Calculated properties

HSE06 predicts that the Sn–vacancy pair (SnC–VC) in diamond (C) (charge +1, spin 1/2, about C2h symmetry, nucleus: C with 4 C at 1.54 to 1.56 Å, 4.49 Å from the atom with the most spin, mean of 4 alike) has an A_iso(¹³C) of 3.60 MHz, a dipolar ¹³C hyperfine coupling constant T (A∥ = a_iso + 2T) of 0.69 MHz, a local spin population from Voronoi analysis of 0.004 electrons, a l = 0 projected spin population in the atom's PAW sphere of 0.001 electrons and a local p-channel spin population (PAW-sphere projection) of 0.003 electrons.